Computed values

At the r2SCAN + SOC level, SrB4O6F2 (P-1) shows a valence-band spin splitting Δ<sub>v</sub> of 0.00 meV, a valence-band linear Rashba/Dresselhaus spin-splitting coefficient of 0.00 eV Å, a SOC-induced conduction-band spin splitting of 0.00 meV and a SOC-induced spin-splitting parameter α (conduction band) of 0.00 eV Å.
At the r2SCAN + SOC level, CsAcTiS<sub>4</sub> (P2<sub>1</sub>/m) shows a valence-band spin splitting Δ<sub>v</sub> of 0.00 meV, a valence-band linear Rashba/Dresselhaus spin-splitting coefficient of 0.00 eV Å, a SOC-induced conduction-band spin splitting of 0.00 meV and a SOC-induced spin-splitting parameter α (conduction band) of 0.00 eV Å.
At the r2SCAN + SOC level, BaSn<sub>2</sub>S<sub>5</sub> (Pccn) shows a valence-band spin splitting Δ<sub>v</sub> of 0.00 meV, a valence-band linear Rashba/Dresselhaus spin-splitting coefficient of 0.00 eV Å, a SOC-induced conduction-band spin splitting of 0.00 meV and a SOC-induced spin-splitting parameter α (conduction band) of 0.00 eV Å.
According to r2SCAN + SOC, SrZrSe3 (Pnma) has a valence-band spin splitting Δ<sub>v</sub> of 0.00 meV, a valence-band linear Rashba/Dresselhaus spin-splitting coefficient of 0.00 eV Å, a SOC-induced conduction-band spin splitting of 0.00 meV and a SOC-induced spin-splitting parameter α (conduction band) of 0.00 eV Å.
According to r2SCAN + SOC, Sn(NH<sub>3</sub>)<sub>2</sub>F<sub>4</sub> (P2<sub>1</sub>/c) has a valence-band spin splitting Δ<sub>v</sub> of 0.00 meV, a valence-band linear Rashba/Dresselhaus spin-splitting coefficient of 0.00 eV Å, a SOC-induced conduction-band spin splitting of 0.00 meV and a SOC-induced spin-splitting parameter α (conduction band) of 0.00 eV Å.
At the r2SCAN + SOC level, Ba<sub>3</sub>PbF<sub>8</sub> (I4/mmm) shows a valence-band spin splitting Δ<sub>v</sub> of 0.00 meV, a valence-band linear Rashba/Dresselhaus spin-splitting coefficient of 0.00 eV Å, a SOC-induced conduction-band spin splitting of 0.00 meV and a SOC-induced spin-splitting parameter α (conduction band) of 0.00 eV Å.
At the r2SCAN + SOC level, C<sub>5</sub>H<sub>7</sub>N<sub>3</sub>OS (P-1) shows a valence-band spin splitting Δ<sub>v</sub> of 0.00 meV, a valence-band linear Rashba/Dresselhaus spin-splitting coefficient of 0.00 eV Å, a SOC-induced conduction-band spin splitting of 0.00 meV and a SOC-induced spin-splitting parameter α (conduction band) of 0.00 eV Å.
At the r2SCAN + SOC level, Al<sub>3</sub>O<sub>4</sub>F (Cc) shows a valence-band spin splitting Δ<sub>v</sub> of 0.00 meV and a SOC-induced conduction-band spin splitting of 0.00 meV.
At the r2SCAN + SOC level, Li<sub>3</sub>PaGe<sub>2</sub>Se<sub>6</sub> (C2/m) shows a valence-band spin splitting Δ<sub>v</sub> of 0.00 meV, a valence-band linear Rashba/Dresselhaus spin-splitting coefficient of 0.00 eV Å, a SOC-induced conduction-band spin splitting of 0.00 meV and a SOC-induced spin-splitting parameter α (conduction band) of 0.00 eV Å.
According to r2SCAN + SOC, RbLi₂Cd₂F₇ (I4/mmm, no. 139) has a valence-band spin splitting Δ<sub>v</sub> of 0.00 meV, a valence-band linear Rashba/Dresselhaus spin-splitting coefficient of 0.00 eV Å, a SOC-induced conduction-band spin splitting of 0.00 meV and a SOC-induced spin-splitting parameter α (conduction band) of 0.00 eV Å.
At the r2SCAN + SOC level, CsRbTl<sub>2</sub>Br<sub>4</sub> (P2/m) shows a valence-band spin splitting Δ<sub>v</sub> of 0.00 meV, a valence-band linear Rashba/Dresselhaus spin-splitting coefficient of 0.00 eV Å, a SOC-induced conduction-band spin splitting of 0.00 meV and a SOC-induced spin-splitting parameter α (conduction band) of 0.00 eV Å.
At the r2SCAN + SOC level, CdO (R3m) shows a valence-band spin splitting Δ<sub>v</sub> of 0.00 meV, a valence-band linear Rashba/Dresselhaus spin-splitting coefficient of 0.38 eV Å, a SOC-induced conduction-band spin splitting of 0.00 meV and a SOC-induced spin-splitting parameter α (conduction band) of 0.23 eV Å.
At the r2SCAN + SOC level, Ca<sub>8</sub>H<sub>2</sub>As<sub>4</sub>O (I4/mmm) shows a valence-band spin splitting Δ<sub>v</sub> of 0.00 meV, a valence-band linear Rashba/Dresselhaus spin-splitting coefficient of 0.00 eV Å, a SOC-induced conduction-band spin splitting of 0.00 meV and a SOC-induced spin-splitting parameter α (conduction band) of 0.00 eV Å.
At the r2SCAN + SOC level, Ba<sub>2</sub>Al<sub>2</sub>O<sub>5</sub> (Imma) shows a valence-band spin splitting Δ<sub>v</sub> of 0.00 meV, a valence-band linear Rashba/Dresselhaus spin-splitting coefficient of 0.00 eV Å, a SOC-induced conduction-band spin splitting of 0.00 meV and a SOC-induced spin-splitting parameter α (conduction band) of 0.00 eV Å.
According to r2SCAN + SOC, Sr<sub>2</sub>Pb<sub>3</sub>O<sub>8</sub> (C2/m) has a valence-band spin splitting Δ<sub>v</sub> of 0.00 meV, a valence-band linear Rashba/Dresselhaus spin-splitting coefficient of 0.00 eV Å, a SOC-induced conduction-band spin splitting of 0.00 meV and a SOC-induced spin-splitting parameter α (conduction band) of 0.00 eV Å.
At the r2SCAN + SOC level, Nb<sub>3</sub>Sb(PO<sub>4</sub>)<sub>6</sub> (Pc) shows a valence-band spin splitting Δ<sub>v</sub> of 0.00 meV, a SOC-induced conduction-band spin splitting of 19 meV and a SOC-induced spin-splitting parameter α (conduction band) of 0.18 eV Å.
At the r2SCAN + SOC level, Mg(NO<sub>3</sub>)<sub>2</sub> (Pa-3) shows a valence-band spin splitting Δ<sub>v</sub> of 0.00 meV, a valence-band linear Rashba/Dresselhaus spin-splitting coefficient of 0.00 eV Å, a SOC-induced conduction-band spin splitting of 0.00 meV and a SOC-induced spin-splitting parameter α (conduction band) of 0.00 eV Å.
According to r2SCAN + SOC, rock-salt CsCl (Fm-3m) has a valence-band spin splitting Δ<sub>v</sub> of 0.00 meV, a valence-band linear Rashba/Dresselhaus spin-splitting coefficient of 0.00 eV Å, a SOC-induced conduction-band spin splitting of 0.00 meV and a SOC-induced spin-splitting parameter α (conduction band) of 0.00 eV Å.
At the r2SCAN + SOC level, CaZnOS (Cmc2<sub>1</sub>) shows a valence-band spin splitting Δ<sub>v</sub> of 0.00 meV and a SOC-induced conduction-band spin splitting of 0.00 meV.
At the r2SCAN + SOC level, CsZn4As3 (P4/mmm) shows a valence-band spin splitting Δ<sub>v</sub> of 0.00 meV, a valence-band linear Rashba/Dresselhaus spin-splitting coefficient of 0.00 eV Å, a SOC-induced conduction-band spin splitting of 0.00 meV and a SOC-induced spin-splitting parameter α (conduction band) of 0.00 eV Å.
At the r2SCAN + SOC level, Na<sub>4</sub>SeO<sub>5</sub> (I4) shows a valence-band spin splitting Δ<sub>v</sub> of 0.00 meV and a SOC-induced conduction-band spin splitting of 0.00 meV.
At the r2SCAN + SOC level, C6H20N6O8Pt (P-1) shows a valence-band spin splitting Δ<sub>v</sub> of 0.00 meV, a valence-band linear Rashba/Dresselhaus spin-splitting coefficient of 0.00 eV Å, a SOC-induced conduction-band spin splitting of 0.00 meV and a SOC-induced spin-splitting parameter α (conduction band) of 0.00 eV Å.
According to r2SCAN + SOC, Ca<sub>2</sub>Te<sub>3</sub>O<sub>8</sub> (P-1) has a valence-band spin splitting Δ<sub>v</sub> of 0.00 meV, a valence-band linear Rashba/Dresselhaus spin-splitting coefficient of 0.00 eV Å, a SOC-induced conduction-band spin splitting of 0.00 meV and a SOC-induced spin-splitting parameter α (conduction band) of 0.00 eV Å.
According to r2SCAN + SOC, CaTaO<sub>2</sub>N (Pmc2<sub>1</sub>) has a valence-band spin splitting Δ<sub>v</sub> of 4 meV, a SOC-induced conduction-band spin splitting of 13 meV and a SOC-induced spin-splitting parameter α (conduction band) of 0.20 eV Å.
At the r2SCAN + SOC level, GaC<sub>3</sub>H<sub>7</sub>S<sub>2</sub> (P-1) shows a valence-band spin splitting Δ<sub>v</sub> of 0.00 meV, a valence-band linear Rashba/Dresselhaus spin-splitting coefficient of 0.00 eV Å, a SOC-induced conduction-band spin splitting of 0.00 meV and a SOC-induced spin-splitting parameter α (conduction band) of 0.00 eV Å.
According to r2SCAN + SOC, Sr3Al2(SeO3)6 (R-3c) has a valence-band spin splitting Δ<sub>v</sub> of 0.00 meV, a valence-band linear Rashba/Dresselhaus spin-splitting coefficient of 0.00 eV Å, a SOC-induced conduction-band spin splitting of 0.00 meV and a SOC-induced spin-splitting parameter α (conduction band) of 0.00 eV Å.
According to r2SCAN + SOC, Sb<sub>3</sub>AsS<sub>6</sub> (Cmc2<sub>1</sub>) has a valence-band spin splitting Δ<sub>v</sub> of 0.00 meV, a SOC-induced conduction-band spin splitting of 56 meV and a SOC-induced spin-splitting parameter α (conduction band) of 0.25 eV Å.
According to r2SCAN + SOC, Ba<sub>2</sub>O(SO<sub>4</sub>) (C2/m) has a valence-band spin splitting Δ<sub>v</sub> of 0.00 meV, a valence-band linear Rashba/Dresselhaus spin-splitting coefficient of 0.00 eV Å, a SOC-induced conduction-band spin splitting of 0.00 meV and a SOC-induced spin-splitting parameter α (conduction band) of 0.00 eV Å.
According to r2SCAN + SOC, C16H12BrN (C2) has a valence-band spin splitting Δ<sub>v</sub> of 0.00 meV and a SOC-induced conduction-band spin splitting of 0.00 meV.
At the r2SCAN + SOC level, Cs8HBr4Cl3 (R-3m) shows a valence-band spin splitting Δ<sub>v</sub> of 0.00 meV, a valence-band linear Rashba/Dresselhaus spin-splitting coefficient of 0.00 eV Å, a SOC-induced conduction-band spin splitting of 0.00 meV and a SOC-induced spin-splitting parameter α (conduction band) of 0.00 eV Å.
According to r2SCAN + SOC, RuAsP (Pmn2<sub>1</sub>) has a valence-band spin splitting Δ<sub>v</sub> of 50 meV and a SOC-induced conduction-band spin splitting of 37 meV.
According to r2SCAN + SOC, Cs<sub>4</sub>Zn<sub>2</sub>PbGe (Amm2) has a valence-band spin splitting Δ<sub>v</sub> of 12 meV, a valence-band linear Rashba/Dresselhaus spin-splitting coefficient of 0.29 eV Å, a SOC-induced conduction-band spin splitting of 0.00 meV and a SOC-induced spin-splitting parameter α (conduction band) of 0.07 eV Å.